1. Mg<sub>2</sub>SnZnO<sub>4</sub> (Pm): PBEsol calculated largest gap near E<sub>F</sub> 1.297 eV, calculated energy separation between the highest filled and lowest empty states 1.297 eV